Q: What does rev-vdW-DF2 give for the reaction MoO2F2(g) + 3/2 N2H4(g) → Mo(s) + 3/2 N2(g) + 2 H2O(g) + 2 HF(g) (remark: this method missed its lab check, putting depositions too far uphill)?
A: The reaction energy without zero-point or thermal corrections is 0.11 eV, the Gibbs reaction energy at 200 °C, all gases at 1 bar each is -2.06 eV, the Gibbs reaction energy at 300 °C, all gases at 1 bar each is -2.46 eV and the Gibbs reaction energy at 400 °C, all gases at 1 bar each is -2.87 eV.

Task: estimate the RPBE//rev-vdW-DF2 result for the reaction Ir(CH2CHCH2)3(g) + 9/2 N2H4(g) → Ir(s) + 9 HCN(g) + 12 H2(g) (remark: this method missed its lab check, putting depositions too far uphill).
Answer: reaction energy without zero-point or thermal corrections 7.99 eV, Gibbs reaction energy at 200 °C, all gases at 1 bar each -5.35 eV, Gibbs reaction energy at 300 °C, all gases at 1 bar each -7.48 eV and Gibbs reaction energy at 400 °C, all gases at 1 bar each -9.65 eV

Task: estimate the RPBE//rev-vdW-DF2 result for the reaction Rh(acac)(cod)(g) + 23/4 HCHO(g) → Rh(s) + 27/4 CH2CO(g) + CO(g) + 17/4 CH4(g) (acac: acetylacetonate, cod: 1,5-cyclooctadiene) (remark: this method missed its lab check, putting depositions too far uphill).
Answer: reaction energy without zero-point or thermal corrections 0.10 eV, Gibbs reaction energy at 200 °C, all gases at 1 bar each -4.80 eV, Gibbs reaction energy at 300 °C, all gases at 1 bar each -5.71 eV and Gibbs reaction energy at 400 °C, all gases at 1 bar each -6.62 eV

Q: What does r2SCAN+rVV10//rev-vdW-DF2 give for the reaction 13/3 [Al(CH3)2Cl]2(g) + TiI4(g) → Al3Ti(s) + 13/3 Al(CH3)Cl2(g) + 4/3 AlI3(g) + 13 CH3(g) (remark: this method missed its lab check, putting depositions too far uphill)?
A: The reaction energy without zero-point or thermal corrections is 27.29 eV, the Gibbs reaction energy at 200 °C, all gases at 1 bar each is 16.47 eV, the Gibbs reaction energy at 300 °C, all gases at 1 bar each is 14.52 eV and the Gibbs reaction energy at 400 °C, all gases at 1 bar each is 12.60 eV.

Task: estimate the r2SCAN+rVV10//rev-vdW-DF2 result for the reaction Ru(acac)2(CO)2(g) + 3/2 CH3OH(g) → Ru(s) + Hacac(g) + 3 CH3CHO(g) + 5/2 CO(g) (Hacac: acetylacetone (enol), acac: acetylacetonate) (remark: this method missed its lab check, putting depositions too far uphill).
Answer: reaction energy without zero-point or thermal corrections 4.20 eV, Gibbs reaction energy at 200 °C, all gases at 1 bar each 0.61 eV, Gibbs reaction energy at 300 °C, all gases at 1 bar each -0.04 eV and Gibbs reaction energy at 400 °C, all gases at 1 bar each -0.69 eV

Q: What does rev-vdW-DF2 give for the reaction NbCp(CO)4(g) + 2/3 Si3H8(g) → NbSi2(s) + 5/3 CH3CCH(g) + 4 CO(g) + 11/6 H2(g) (remark: this method missed its lab check, putting depositions too far uphill)?
A: The reaction energy without zero-point or thermal corrections is 4.00 eV, the Gibbs reaction energy at 200 °C, all gases at 1 bar each is -0.11 eV, the Gibbs reaction energy at 300 °C, all gases at 1 bar each is -0.91 eV and the Gibbs reaction energy at 400 °C, all gases at 1 bar each is -1.69 eV.

Q: What does r2SCAN+rVV10//rev-vdW-DF2 give for the reaction TaCl5(g) + 4/3 (CH3)2NNH2(g) → TaN(s) + CH3NCH2(g) + 2/3 HCN(g) + 5 HCl(g) (remark: this method missed its lab check, putting depositions too far uphill)?
A: The reaction energy without zero-point or thermal corrections is 3.19 eV, the Gibbs reaction energy at 200 °C, all gases at 1 bar each is -0.27 eV, the Gibbs reaction energy at 300 °C, all gases at 1 bar each is -0.85 eV and the Gibbs reaction energy at 400 °C, all gases at 1 bar each is -1.45 eV.

Task: estimate the r2SCAN+rVV10//rev-vdW-DF2 result for the reaction 10 Al(CH3)2Cl(g) + TiF4(g) + 7/2 H2(g) → TiAl(s) + 4 Al(CH3)2F(g) + 5 Al(CH3)Cl2(g) + 7 CH4(g) (remark: this method missed its lab check, putting depositions too far uphill).
Answer: reaction energy without zero-point or thermal corrections -4.93 eV, Gibbs reaction energy at 200 °C, all gases at 1 bar each -4.55 eV, Gibbs reaction energy at 300 °C, all gases at 1 bar each -4.58 eV and Gibbs reaction energy at 400 °C, all gases at 1 bar each -4.61 eV

Task: estimate the rev-vdW-DF2 result for the reaction Ni(tmeda)Cl2(g) + 5/2 SiH4(g) → NiSi2(s) + tmeda(g) + 1/2 SiCl4(g) + 5 H2(g) (tmeda: tetramethylethylenediamine) (remark: this method missed its lab check, putting depositions too far uphill).
Answer: reaction energy without zero-point or thermal corrections -2.37 eV, Gibbs reaction energy at 200 °C, all gases at 1 bar each -4.26 eV, Gibbs reaction energy at 300 °C, all gases at 1 bar each -4.60 eV and Gibbs reaction energy at 400 °C, all gases at 1 bar each -4.96 eV

Q: What does r2SCAN+rVV10//rev-vdW-DF2 give for the reaction 1/2 [RuF5]2(g) + 3/4 Si3H8(g) → RuSi(s) + 5/4 SiF4(g) + 3 H2(g) (remark: this method missed its lab check, putting depositions too far uphill)?
A: The reaction energy without zero-point or thermal corrections is -11.52 eV, the Gibbs reaction energy at 200 °C, all gases at 1 bar each is -13.08 eV, the Gibbs reaction energy at 300 °C, all gases at 1 bar each is -13.38 eV and the Gibbs reaction energy at 400 °C, all gases at 1 bar each is -13.68 eV.

Q: What does optB88-vdW//rev-vdW-DF2 give for the reaction Al(C2H5)3(g) + 1/3 [CuI]3(g) → Cu(s) + Al(C2H5)2I(g) + 1/2 C2H4(g) + 1/2 C2H6(g) (remark: this method missed its lab check, putting depositions too far uphill)?
A: The reaction energy without zero-point or thermal corrections is -0.90 eV, the Gibbs reaction energy at 200 °C, all gases at 1 bar each is -1.28 eV, the Gibbs reaction energy at 300 °C, all gases at 1 bar each is -1.35 eV and the Gibbs reaction energy at 400 °C, all gases at 1 bar each is -1.43 eV.

Task: estimate the rev-vdW-DF2 result for the reaction 2 RuCp2(g) + 3 SiH4(g) → Ru2Si3(s) + 10 C2H2(g) + 6 H2(g) (remark: this method missed its lab check, putting depositions too far uphill).
Answer: reaction energy without zero-point or thermal corrections 17.50 eV, Gibbs reaction energy at 200 °C, all gases at 1 bar each 8.32 eV, Gibbs reaction energy at 300 °C, all gases at 1 bar each 6.62 eV and Gibbs reaction energy at 400 °C, all gases at 1 bar each 4.90 eV

Q: What does optB88-vdW//rev-vdW-DF2 give for the net ALD reaction TiI₄(g) + 4/3 Si₃H₈(g) → TiSi₂(s) + 16/3 H₂(g) + 2 SiI₂(g) (remark: this method missed its lab check, putting depositions too far uphill)?
A: The reaction energy without zero-point or thermal corrections is 2.54 eV, the Gibbs reaction energy at 200 °C, all gases at 1 bar each is -0.40 eV, the Gibbs reaction energy at 300 °C, all gases at 1 bar each is -0.95 eV and the Gibbs reaction energy at 400 °C, all gases at 1 bar each is -1.51 eV.

Q: What does r2SCAN+rVV10//rev-vdW-DF2 give for the net deposition reaction MoBr$_{4}$ (g) + 8 SiH$_{2}$Cl$_{2}$ (g) -> MoSi$_{2}$ (s) + 4 SiCl$_{4}$ (g) + 2 SiBr$_{2}$ (g) + 8 H$_{2}$ (g) (remark: this method missed its lab check, putting depositions too far uphill)?
A: The reaction energy without zero-point or thermal corrections is -0.49 eV, the Gibbs reaction energy at 200 °C, all gases at 1 bar each is -2.83 eV, the Gibbs reaction energy at 300 °C, all gases at 1 bar each is -3.23 eV and the Gibbs reaction energy at 400 °C, all gases at 1 bar each is -3.65 eV.

Task: estimate the rev-vdW-DF2 result for the reaction 5 Al(C2H5)3(g) + 2 Ni(CH2CHCH2)2(g) → Ni2Al3(s) + 2 Al(CH2CHCH2)(C2H5)2(g) + 11 C2H4(g) + 3 C2H2(g) + 15/2 H2(g) (remark: this method missed its lab check, putting depositions too far uphill).
Answer: reaction energy without zero-point or thermal corrections 11.94 eV, Gibbs reaction energy at 200 °C, all gases at 1 bar each -0.37 eV, Gibbs reaction energy at 300 °C, all gases at 1 bar each -2.51 eV and Gibbs reaction energy at 400 °C, all gases at 1 bar each -4.64 eV